Computed values

Formula & Symmetry & Case & Theory & Mean outward shift of the defect site's first shell of neighbours [Å] & Largest shift of a host atom [Å] \\
\hline
Si5C & Imm2 & neutral vacant carbon site (Va_{C}), 30-site supercell & DFT-PBEsol & -0.077 & 0.463 \\